HSE06 run on LaZnGeH (space group P3m1) finished: formation energy = -0.8 eV per atom
r²SCAN run on Lu2HfS5 (space group Cmcm) finished: formation energy = -2.1 eV per atom